First-principles data

We ran r²SCAN+SOC on cubic MgTiCoPt (F-43m) and found that its anisotropy constant K is -1.32 MJ/m³ and its magnetic anisotropy energy (MAE) is -0.48 meV per magnetic atom.
When VFe3Co (P21/m) is calculated with r²SCAN+SOC, the anisotropy constant K is 0.023 MJ/m³ and the magnetic anisotropy energy (MAE) is 0.0017 meV per magnetic atom.
When tetragonal Y2MnNi9 (P4/mmm) is calculated with r²SCAN+SOC, the anisotropy constant K is 0.0013 MJ/m³ and the magnetic anisotropy energy (MAE) is 0.0002 meV per magnetic atom.
When tetragonal ScFe4Ga8 (I4/mmm) is calculated with r²SCAN+SOC, the anisotropy constant K is 0.58 MJ/m³, the magnetic anisotropy energy (MAE) is 0.17 meV per magnetic atom, the magnetocrystalline anisotropy field μ₀H_A is 2.9 T, the magnetic hardness parameter is 1.67 and the theoretical (BH)_max is 52 kJ/m³.
When orthorhombic FeRh3 (Cmmm) is calculated with r²SCAN+SOC, the anisotropy constant K is 0.56 MJ/m³ and the magnetic anisotropy energy (MAE) is 0.19 meV per magnetic atom.
We ran r²SCAN+SOC on tetragonal MnTl2SnPo4 (I-42m) and found that its anisotropy constant K is 0.60 MJ/m³ and its magnetic anisotropy energy (MAE) is 1.0 meV per magnetic atom.
When orthorhombic Ni3Ir (Pnma) is calculated with r²SCAN+SOC, the anisotropy constant K is 5.46 MJ/m³, the magnetic anisotropy energy (MAE) is 0.53 meV per magnetic atom, the magnetocrystalline anisotropy field μ₀H_A is 20 T, the magnetic hardness parameter is 3.89 and the theoretical (BH)_max is 90 kJ/m³.
We ran r²SCAN+SOC on orthorhombic NbFe2B (Cmcm) and found that its anisotropy constant K is 0.85 MJ/m³ and its magnetic anisotropy energy (MAE) is 0.12 meV per magnetic atom.
We ran r²SCAN+SOC on trigonal Mn2IrTe6 (P-31m) and found that its anisotropy constant K is 1.93 MJ/m³ and its magnetic anisotropy energy (MAE) is 1.4 meV per magnetic atom.
When trigonal RbSnVCl6 (P312) is calculated with r²SCAN+SOC, the anisotropy constant K is -0.11 MJ/m³ and the magnetic anisotropy energy (MAE) is -0.19 meV per magnetic atom.
We ran r²SCAN+SOC on orthorhombic Hf2ZrCo2Si3 (Cmcm) and found that its anisotropy constant K is 0.18 MJ/m³ and its magnetic anisotropy energy (MAE) is 0.070 meV per magnetic atom.
We ran r²SCAN+SOC on V2Ni3Pd (Pmm2) and found that its anisotropy constant K is 0.0024 MJ/m³ and its magnetic anisotropy energy (MAE) is 0.0011 meV per magnetic atom.
We ran r²SCAN+SOC on tetragonal Co4NiIn5 (P4/mmm) and found that its anisotropy constant K is 0.19 MJ/m³ and its magnetic anisotropy energy (MAE) is 0.044 meV per magnetic atom.
We ran r²SCAN+SOC on orthorhombic VNiGe (Pnma) and found that its anisotropy constant K is 0.027 MJ/m³ and its magnetic anisotropy energy (MAE) is 0.0067 meV per magnetic atom.
When tetragonal Fe2RhCu (P4/mmm) is calculated with r²SCAN+SOC, the anisotropy constant K is 1.64 MJ/m³, the magnetic anisotropy energy (MAE) is 0.26 meV per magnetic atom, the magnetocrystalline anisotropy field μ₀H_A is 2.6 T, the magnetic hardness parameter is 0.89 and the theoretical (BH)_max is 518 kJ/m³.
We ran r²SCAN+SOC on rhombohedral Ti2Se3 (R-3) and found that its anisotropy constant K is 0.0059 MJ/m³ and its magnetic anisotropy energy (MAE) is 0.0076 meV per magnetic atom.
When orthorhombic CrTaO4 (Cmmm) is calculated with r²SCAN+SOC, the anisotropy constant K is 0.16 MJ/m³ and the magnetic anisotropy energy (MAE) is 0.063 meV per magnetic atom.
We ran r²SCAN+SOC on rhombohedral ScGaCr2O6 (R3) and found that its anisotropy constant K is 0.015 MJ/m³ and its magnetic anisotropy energy (MAE) is 0.0047 meV per magnetic atom.
We ran r²SCAN+SOC on Mg6FeGa2 (P-62m) and found that its anisotropy constant K is 0.15 MJ/m³ and its magnetic anisotropy energy (MAE) is 0.16 meV per magnetic atom.
When cubic FeBe5 (F-43m) is calculated with r²SCAN+SOC, the anisotropy constant K is -0.042 MJ/m³ and the magnetic anisotropy energy (MAE) is -0.013 meV per magnetic atom.
We ran r²SCAN+SOC on monoclinic ordered VBr1.5Cl0.5 (C2/m) and found that its anisotropy constant K is 0.021 MJ/m³ and its magnetic anisotropy energy (MAE) is 0.0097 meV per magnetic atom.
When Zn3MnO4 (Pmn21) is calculated with r²SCAN+SOC, the anisotropy constant K is 0.0099 MJ/m³ and the magnetic anisotropy energy (MAE) is 0.0061 meV per magnetic atom.
We ran r²SCAN+SOC on cubic Ni3AgO (Pm-3m) and found that its anisotropy constant K is 0.41 MJ/m³ and its magnetic anisotropy energy (MAE) is 0.048 meV per magnetic atom.
When tetragonal Cu2FeAl (P4/mmm) is calculated with r²SCAN+SOC, the anisotropy constant K is 0.39 MJ/m³ and the magnetic anisotropy energy (MAE) is 0.12 meV per magnetic atom.
We ran r²SCAN+SOC on tetragonal GdBiOSe2 (P4/nmm) and found that its anisotropy constant K is 0.23 MJ/m³ and its magnetic anisotropy energy (MAE) is 0.17 meV per magnetic atom.
We ran r²SCAN+SOC on tetragonal WFeNiIr (I-4m2) and found that its anisotropy constant K is 5.74 MJ/m³, its magnetic anisotropy energy (MAE) is 1.9 meV per magnetic atom, its magnetocrystalline anisotropy field μ₀H_A is 24 T, its magnetic hardness parameter is 4.46 and its theoretical (BH)_max is 72 kJ/m³.
We ran r²SCAN+SOC on tetragonal Na5Co2S5 (I4mm) and found that its anisotropy constant K is 0.54 MJ/m³ and its magnetic anisotropy energy (MAE) is 0.42 meV per magnetic atom.
When trigonal HgCrSbCl6 (P312) is calculated with r²SCAN+SOC, the anisotropy constant K is 0.0006 MJ/m³ and the magnetic anisotropy energy (MAE) is 0.0011 meV per magnetic atom.
When orthorhombic Sr2IrO5 (Pnma) is calculated with r²SCAN+SOC, the anisotropy constant K is 1.18 MJ/m³ and the magnetic anisotropy energy (MAE) is 0.79 meV per magnetic atom.
When orthorhombic HfCrAl (Amm2) is calculated with r²SCAN+SOC, the anisotropy constant K is 0.40 MJ/m³, the magnetic anisotropy energy (MAE) is 0.13 meV per magnetic atom, the magnetocrystalline anisotropy field μ₀H_A is 3.8 T, the magnetic hardness parameter is 2.65 and the theoretical (BH)_max is 14 kJ/m³.
We ran r²SCAN+SOC on rhombohedral ScFeCo2 (R-3m) and found that its anisotropy constant K is -0.41 MJ/m³ and its magnetic anisotropy energy (MAE) is -0.047 meV per magnetic atom.
We ran r²SCAN+SOC on orthorhombic VCrRhIr (Pmmm) and found that its anisotropy constant K is 0.79 MJ/m³ and its magnetic anisotropy energy (MAE) is 0.27 meV per magnetic atom.